ZnGa$_{2}$TiO$_{6}$ (C2/m), ISPIN = 1 by DFT (r2SCAN) → enthalpy of formation -2.33 eV/atom
CoAl$_{2}$ (311) (Fm-3m), ISPIN = 1 by DFT (r2SCAN) → work function φ 4.30 eV